compound, symmetry, system, functional, remark, result
amorphous oxide of In and Zn in the atomic ratio 2:1, -, "Zn atom (with a share of the trapped electrons; neighbours O at 2.01, 2.04 and 2.09 Å; nearest metal In at 2.84 Å; 1.75 Å from the defect) at an O vacancy holding one H (charge -1; as H on metal; the missing O was bonded to 2 In and 2 Zn; nearest metals Zn at 1.8 Å, In at 1.8 Å, Zn at 2.3 Å, In at 2.3 Å and Zn at 3.3 Å)", HSE06 on r2SCAN geometries, "such values missed their lab check; a learned potential made the glass; the structure isn't a minimum in HSE06; it may ionize in a larger cell; metals trap two of the electrons, and in HSE06 such forms are almost never as stable as charge +1", nuclear quadrupole coupling constant C_Q of ⁶⁷Zn 23.6 MHz; quadrupole asymmetry parameter η 0.65
zinc-blende InP, -, "nickel replacing indium, total spin moment of 3 μB in the 0 charge state and 2 μB in the -1 charge state", DFT (r2SCAN), such values missed their lab check, PL band width W(0 K) for electron capture by the 0 state 0.12 eV; emission linewidth at 0 K for hole capture by the -1 charge state 0.12 eV
tetragonal Hf1 O4 Si1, I41/amd, "boron-fluorine pair (B_Si–F_O), charge -1, spin 1/2, about Cs symmetry, nucleus: O with 1 Si at 1.65 Å and 2 Hf at 2.10 to 2.11 Å, 2.66 Å from the atom with the most spin", hybrid DFT (HSE06), this charge is never the stable one, isotropic part of the ¹⁷O hyperfine tensor -64.7 MHz; ¹⁷O anisotropic HFCC A_aniso (A∥ = A_iso + 2A_aniso) -7.18 MHz; ¹⁷O C_Q -2.43 MHz; η 0.61; spin density integrated over the atom's Voronoi cell 0.056 electrons; s-orbital spin population in the atom's PAW sphere 0.007 electrons
"substrate-free Hf0.5Zr0.5O2 film with a thickness of 6 cation layers, cut parallel to the (100) plane of the polar Pca21 crystal", -, "[001] polar axis, Hf and Zr on alternating atomic planes, NH3 adsorbed on both surfaces at 2 per 26 Å² each", HSE06 on r2SCAN+rVV10 geometries, not checked against measurements; sensitive to the arrangement of H, electron potential energy in vacuum outside the positive polar surface minus that outside the negative one -0.31 eV
β-Si3N4(0001) surface with 6.0 NH2/nm² and 6.0 NH/nm², -, "reaction Si-N-H* + WF6 → Si-N-WF5* + HF (next cycle's ligand exchange; following N-H* + SiCl4 → N-SiCl3* + HCl and then N-SiCl3* + NH3 → N-SiCl2(NH2)* + HCl and then N-SiCl2(NH2)* + NH3 → N-SiCl(NH2)2* + HCl and then N-SiCl(NH2)2* + NH3 → N-Si(NH2)3* + HCl; the grafted Si is bonded to one NH of the surface), in-plane supercell area of 1.50 nm²", rev-vdW-DF2//r2SCAN+rVV10, not checked against measurements, "reactant adsorption energy (negative if bound) -0.89 eV; ΔE_rxn (separated reactants → separated products) 0.11 eV; energy change on going from infinitely separated reactants to surface-bound products, before any desorb -0.38 eV; desorption energy of the gaseous byproduct 0.49 eV"
NHN adsorbed on the Ir(100) surface, -, -, rev-vdW-DF2, -, "shortest N-Ir distance (adsorbate N, surface Ir) 1.99 Å; internal N-N bond length of the adsorbate 1.42 Å; internal N-H bond length of the adsorbate 1.03 Å"
SnS2-supported HfSSe layer (Se-Hf-S upward) in AbC BaC registry, -, "registry given bottom first, anions in caps, strained to a shared lattice constant a", r2SCAN+rVV10, not checked against measurements, absolute Γ-point VBM position (referenced to the vacuum above) -6.095 eV; proportion of the valence-band-edge state localised in layer 1 from the bottom 0.00 %; proportion of the valence-band-edge state localised in layer 2 from the bottom 100 %; energy of the conduction band bottom at M with the top-side vacuum level set to zero -5.197 eV; fraction of the CBM probability density in layer 1 from the bottom 98 %; fraction of the CBM probability density in layer 2 from the bottom 2 %
bond scission of adsorbed Mo(PF3)2 that gives Mo(PF3)* and PF3* on the Si-terminated (110) surface of Mo5Si3, -, -, RPBE//rev-vdW-DF2, an earlier saddle may be higher, activation energy (E_a) relative to the adsorbed reactant state 1.84 eV
[Ge(C6H4O2)2(H2O)2] = [Ge(C6H4O2)2(OH)(H2O)]⁻ + H⁺ in aqueous solution, -, "ligand, in any protonation state: catecholate", PBE0-D3(BJ)/SMD//B3LYP-D4 with 12 explicit outer waters, the same calculation in ωB97M-V/SMD missed its lab check; the method's mean absolute error on like measurements is 2.2 log units, acidity constant pK_a at 25 °C 1.1
otherwise clean Si(001)-2×1, -, "reaction GeH3* → GeH2* + H* (decomposition of an adsorbed fragment; the group's H moves to a surface Si atom that is three or more bonds from its site) at the two atoms of one dimer (Si-GeH3 and Ge-H), 2.36 nm² cell", HSE06-D3(BJ)//r2SCAN+rVV10, "r2SCAN+rVV10 missed its lab check on barriers; a bare dimer is flat rather than buckled in some state; a lower path may exist; a spin crossing wasn't calculated; a structure isn't fully relaxed; may be too high, as neighbouring dimers tilt alike at a saddle", activation energy 0.89 eV; activation energy of the reverse reaction 0.44 eV
reaction CH2CH* + O* → CH2C* + OH* on the Rh(100) surface, -, -, harmonic transition-state theory on optB88-vdW//rev-vdW-DF2, the same calculation in rev-vdW-DF2 missed its lab check on barriers, "lg(k_f/s⁻¹) at 200 °C, site-normalised, unit coverages 3.6; lg(k_f/s⁻¹) at 300 °C, site-normalised, unit coverages 5.2; lg(k_f/s⁻¹) at 400 °C, site-normalised, unit coverages 6.4; log10 k_b (s⁻¹ per site, unit coverages) at 300 °C 2.2"
the reaction Al(N(CH3)2)(C2H5)2* → Al(N(CH3)2)(C2H5)* + C2H5* on Al-terminated D023-ZrAl3(110), -, -, harmonic transition-state theory on optB88-vdW//rev-vdW-DF2, the same calculation in rev-vdW-DF2 missed its lab check on barriers, "decadic logarithm of the forward rate coefficient in s⁻¹ at 200 °C 11.5; decadic logarithm of the forward rate coefficient in s⁻¹ at 300 °C 11.9; decadic logarithm of the forward rate coefficient in s⁻¹ at 400 °C 12.1; log10 k_b (s⁻¹ per site, unit coverages) at 300 °C 8.8; log10 of the reactive sticking coefficient at 300 °C 0.0"
SrF2(111), -, "reaction Sr(CH3COO)* + F* + CH3COOH(g) → Sr(CH3COO)2* + HF(g) at a top Sr atom (originally bonded to 7 F), 1.29 nm² cell", r2SCAN+rVV10, not checked against measurements, reaction energy of the ligand's uptake 0.08 eV
H3PO4-induced splitting of Sc(OH)F(H2O)-OSc(OH)2(H2O) (Sc2O3 model cluster) at its Sc–O bond under aqueous conditions, -, "with 3 extra explicit water molecules and 1 M etchant, route where the new group first attaches to the metal", LC-ωPBE-D3(BJ)/SMD//B3LYP-D4, "this method missed its lab check; includes the metal's uptake of water; the metal may hold too few waters; forms with a further bridge, which can be much lower, were left out", "G(reactant complex) − G(separated reactants) at 25 °C -121.0 kJ/mol; ΔG of TS1 for Sc-O bond formation at 25 °C with respect to the separate reactants -110.4 kJ/mol; ΔG(INT1) at 25 °C relative to separated reactants (scissile bond intact, incoming non-water ligand coordinated to the metal) -152.1 kJ/mol; free energy of the second transition state (formation of the Sc–O bond) relative to the isolated reactants at 25 °C -128.2 kJ/mol; free energy of intermediate 2, with the bond unbroken and a new non-aqua ligand on the metal centre, relative to the isolated reactants at 25 °C -151.1 kJ/mol"
N1 Ti1, Fm-3m, "ordered alloy with O substituting for 1 of 8 N atoms, neutral Ti8N7O cell of symmetry Fm-3m, in tension along [100], other stresses relaxed", DFT (r2SCAN), -, relative change in volume ΔV/V_0 under 12.5% tensile strain 8.1 %; relative change in volume ΔV/V_0 under 15% tensile strain 9.6 %; relative change in volume ΔV/V_0 under 17.5% tensile strain 11.1 %
hexagonal Nb1 Si2, P6222, "C40 structure, uniaxial tension along [2-1-10], all other stress components relaxed", DFT (r2SCAN), -, transverse strain perpendicular to the loading direction and to [0001] at 15% tensile strain -1.3 %; transverse strain perpendicular to the loading direction and to [0001] at 17.5% tensile strain -1.5 %; transverse strain perpendicular to the loading direction and to [0001] at 20% tensile strain -1.5 %; transverse strain perpendicular to the loading direction and to [0001] at 22.5% tensile strain -1.3 %
a bilayer of GaSe-type Ga2SeTe (Te-Ga-Ga-Se from the bottom) on ZrSe2 in AbC BaaB stacking, -, "sites lettered from the bottom, anions in capitals, strained to a common lattice", HSE06-D3(BJ) on r2SCAN+rVV10 geometries, not checked against measurements, electrostatic potential of the top vacuum region relative to the bottom one -332.2 mV
the reaction Mo(acac)3* → Mo(acac)2* + acac* on Mo(110) precovered with 8.0 CO per nm², -, "1.75 nm² cell, acac: acetylacetonate", rev-vdW-DF2, this method missed its lab check on clean surfaces' barriers; a lower path may have been missed; any barrier to entering the layer is left out, energy of the activated complex relative to the reactant in the gas phase -2.72 eV
wurtzite AlN, P63mc, "magnesium-vacancy pair (Mg_Al–v_Al), charge -1, spin 3/2, about Cs symmetry, nucleus: N with 3 Al at 1.86 to 1.89 Å, 3.49 Å from the atom with the most spin, mean of 2 alike", DD-PBE0 on HSE06 geometries, -, isotropic part of the nitrogen-14 hyperfine tensor 9.81 MHz; ¹⁴N anisotropic hyperfine constant b (A∥ = a + 2b) 11.6 MHz; ¹⁴N NQCC 5.08 MHz; spin density integrated over the atom's Voronoi cell 0.759 electrons
2H-MoS2 (space group P63/mmc) with N replacing 2.08% of the S atoms (7.7×10²⁰ cm⁻³), -, "layered bulk, periodic dopants (q = 0), undoped r2SCAN+rVV10 cell, w/o SOC", LAK on r2SCAN+rVV10 geometries, "the same calculation in HSE06 missed its lab check; the mass is rough, as the band is strongly mixed", m*_opt (holes) 0.981 mₑ; plasma energy E_p without background dielectric screening 1.04 eV
gas-phase reaction ZrI4 + NH3 → ZrI3(NH2) + HI, -, -, PBE0-D3(BJ), not checked against measurements, "reaction entropy ΔS_r (298 K, 1 bar) 34 J/(mol K)"
the transition state of the gas-phase protolysis Ir(acac)(cod) + H2O2 → Ir(OOH)(cod) + Hacac, -, "singlet path; Hacac: acetylacetone (enol), acac: acetylacetonate, cod: 1,5-cyclooctadiene", ωB97X-D3(BJ), -, length of the Ir-O bond being cleaved 2.08 Å; Mayer bond order of the breaking Ir–O bond 0.50; length of the H-O bond being cleaved 1.01 Å; Mayer bond order of the breaking H–O bond 0.84; length of the forming Ir–O bond 2.24 Å; Ir–O Mayer bond order (forming bond) 0.29
bare Pt(111) substrate, -, "ordered monolayer of the sulfonic acid C10H5F17O3S (R-SO3H → RSO3* + ½ H2, R = 1H,1H,2H,2H-perfluorodecyl)", optB88-vdW on rev-vdW-DF2 geometries, "this kind of calculation missed its lab check; at one density or more, includes a rearrangement of the surface", "grafting density giving the lowest per-molecule energy (of 2.5, 3 and 3.75) 3.75 molecules/nm²"
"hydroxylated α-Al2O3(0001), with 15.3 bridging OH per nm²", -, "reaction O-H* + LaCp3 → O-La(C5H5)2* + CpH (first ligand exchange), in-plane supercell area of 1.37 nm²", r2SCAN+rVV10, not checked against measurements, "ΔE_rxn (separated reactants → separated products) -0.64 eV; energy change on going from infinitely separated reactants to surface-bound products, before any desorb -1.09 eV; desorption energy of the gaseous byproduct 0.45 eV"
tetragonal (P42/nmc) ZrO2 with Ga on 9.38% of the cation sites and V on 9.38% of the cation sites, -, "stress-free, one quasi-random Zr26Ga3V3O64 cell", DFT (PBEsol), "not checked against measurements; the tetragonal cell is distorted, and is tetragonal only on average", mean optical dielectric constant 5.65
zinc-blende ZnSe, F-43m, "Cr on Zn's site, net spin 3 μB at charge +1 and 4 μB at charge 0", hybrid DFT (HSE06), such values missed their lab check, "energy released on relaxing charge state +1 from the equilibrium geometry of charge state 0 to its own 0.33 eV; Huang–Rhys factor on the q = +1 potential energy surface, starting from the q = 0 structure 21; effective phonon energy ħΩ in charge state +1, along the +1/0 configuration coordinate 14 meV; energy released on relaxing charge state 0 from the equilibrium geometry of charge state +1 to its own 0.36 eV; Huang–Rhys factor on the q = 0 potential energy surface, starting from the q = +1 structure 22; effective phonon energy ħΩ in charge state 0, along the +1/0 configuration coordinate 15 meV"
gas-phase reaction Ru(cyclo[CHCHCHCHN])(EtCp) + Si(NH2)4 → Ru(cyclo[CHCHCHCHN])(NHSi(NH2)3) + EtCpH, -, second reactant: a molecular model of an amino group; surface modeled: silicon nitride; EtCpH: 1-ethylcyclopentadiene, ωB97X-D3(BJ), "the new group bends back onto the metal, which a surface may not allow", ΔS of reaction at 1 bar and 298 K 28.8 J/(mol K); reaction zero-point energy change ΔE_ZPE -2.8 kJ/mol
C, Fd-3m, "Mg on C's site next to a vacancy of C, in its lowest form at each charge", DFT (r2SCAN), the spin is unsure, lowest principal value of the force dipole tensor at defect charge q = 0 (positive when it dilates the crystal) 9.7 eV; second-largest principal component of the elastic dipole tensor for charge state 0 (positive if the defect expands the lattice) 21.1 eV; maximum eigenvalue of the elastic dipole tensor P_ij for q = 0 (positive = expansive) 21.1 eV
"initially clean NiSi(010) (Pnma setting, b the shortest axis) after adsorption of 3.5 N/nm²", -, surface area of 1.13 nm² per cell, r2SCAN+rVV10, "a rebuilt layer, which a real surface needn't reach; the starting surface has a lower form", "pre-modification mean Bader charge of surface Ni that becomes bonded to 1 added N -0.48 e; q_Ni from Bader analysis, averaged over surface Ni with 1 bonded added N, after modification -0.31 e; average initial length of the Ni–Si back bonds left unbroken by the modification, for surface Ni atoms that bond to 1 added N 2.292 Å; average backbond length to Si after the modification for surface Ni bound to 1 of the added N (intact backbonds only) 2.320 Å"
β-Ga2O3, -, "selenium replacing oxygen, neutral defect on the three-coordinate oxygen site bonded to two octahedral gallium atoms", r2SCAN + T-matrix, not checked against measurements, "lowest resonance frequency of phonon scattering from scattering phase shifts, sharp and broad resonances alike 3.4 THz"
anatase (TiO2), -, "manganese replacing titanium, total spin moment of 3 μB in the 0 charge state and 4 μB in the -1 charge state", HISS, the host also self-traps holes; such values missed their lab check, emission linewidth at 0 K for hole capture by the -1 charge state 0.63 eV
heavily Ta-doped In2O3 (Ia-3) with 1.56% substitution on the In sublattice (4.8×10²⁰ cm⁻³), -, "ordered array of neutral impurities, 6 nearest-neighbor O, pure host's r2SCAN lattice, local symmetry 2, spin-orbit coupling neglected", TASK on r2SCAN geometries, "not checked against measurements; another form is close in energy, and other methods may prefer it", "shift of the valence band maximum on doping, referenced to the host atomic cores -0.036 eV; spectral weight retained by the valence band edge 92 %; Ta character of the VBM 0.0 %; doping-induced conduction band edge shift (aligned at the host cores) -0.047 eV; remaining spectral weight at the bottom of the conduction band 99 %; proportion of the CBM wavefunction residing on Ta 0.4 %"